Computed values

With BEEF-vdW, we obtain for a neutral magnesium monovacancy (VMg) (next to 12 Cu, 1 In and 3 Mg) in InCu8Mg3 [Cm, #8] (36-atom simulation cell) a near-Fermi-level density of states (DOS, window half-width ≈ 0.4 eV) of 0.372 states/eV per atom.
Calculations on antimony at the bismuth position (SbBi) in Bi2ScCa [R-3m, #166] (site fraction 1/14) with HSE yield a near-Fermi-level density of states (DOS, window half-width ≈ 0.4 eV) of 0.442 states/eV per atom.